Simulation summary

Crystal, Space group, Functional, CBM effective mass [m_e]
Pb2MgMoO6, I4/m, PBE, 1.02